Computed values

With PET-MAD-S 1.6 (machine-learned potential), we obtain for wurtzite BeTe a total energy per atom referenced to the zinc-blende (B3) structure of 12.56 meV atom⁻¹.
With LDA, we obtain for rock-salt BP (remark: doubtful: it includes the strain energy of another functional's geometry) a total energy per atom referenced to the zinc-blende (B3) structure of 987.7 meV atom⁻¹.
Calculations on wurtzite GaP [#186] with LDA (remark: doubtful: it includes the strain energy of another functional's geometry) yield a total energy per atom referenced to the zinc-blende (B3) structure of 9.59 meV atom⁻¹.
With LDA, we obtain for BeSe [P63/mmc] a total energy per atom referenced to the zinc-blende (B3) structure of 449.9 meV atom⁻¹.
With PBE, we obtain for layered hexagonal AlN (initial space group P63/mmc) (remark: doubtful: it includes the strain energy of another functional's geometry) a total energy per atom referenced to the zinc-blende (B3) structure of 92.99 meV atom⁻¹.
Calculations on ZnO [P42/mnm] with revPBE (remark: doubtful: it includes the strain energy of another functional's geometry) yield a total energy per atom referenced to the zinc-blende (B3) structure of 10.08 meV atom⁻¹.
With PET-MAD-S 1.6 (machine-learned potential), we obtain for indium phosphide (InP) [#187] a total energy per atom referenced to the zinc-blende (B3) structure of 488.0 meV atom⁻¹.
Calculations on BAs [#194] with revPBE (remark: doubtful: it includes the strain energy of another functional's geometry) yield a total energy per atom referenced to the zinc-blende (B3) structure of 997.5 meV atom⁻¹.
Calculations on cinnabar-type HgSe [#154] with PBE (remark: doubtful: it includes the strain energy of another functional's geometry) yield a total energy per atom referenced to the zinc-blende (B3) structure of 38.71 meV atom⁻¹.
With r2SCAN+rVV10, we obtain for zinc selenide (ZnSe) [#129] a total energy per atom referenced to the zinc-blende (B3) structure of 191.2 meV atom⁻¹.
With CHGNet 0.3.0 (machine-learned potential), we obtain for rock-salt AlAs a total energy per atom referenced to the zinc-blende (B3) structure of 198.3 meV atom⁻¹.
With LDA, we obtain for CdS [P63/mmc] a total energy per atom referenced to the zinc-blende (B3) structure of 84.01 meV atom⁻¹.
With GFN1-xTB (tight binding), we obtain for B1 InN (relaxed from the rocksalt structure) a total energy per atom referenced to the zinc-blende (B3) structure of 134.1 meV atom⁻¹.
Calculations on copper iodide (CuI) [#129] with LDA (remark: doubtful: it includes the strain energy of another functional's geometry) yield a total energy per atom referenced to the zinc-blende (B3) structure of 9.56 meV atom⁻¹.
With WC, we obtain for wurtzite MgSe a total energy per atom referenced to the zinc-blende (B3) structure of -5.84 meV atom⁻¹.
With GFN1-xTB (tight binding), we obtain for NaCl-type InAs a total energy per atom referenced to the zinc-blende (B3) structure of -377.1 meV atom⁻¹.
Calculations on aluminum antimonide (AlSb) [#119] with r2SCAN+D3(BJ) (remark: doubtful: it includes the strain energy of another functional's geometry) yield a total energy per atom referenced to the zinc-blende (B3) structure of 343.0 meV atom⁻¹.
With r2SCAN, we obtain for beryllium sulfide (BeS) [#194] a total energy per atom referenced to the zinc-blende (B3) structure of 572.5 meV atom⁻¹.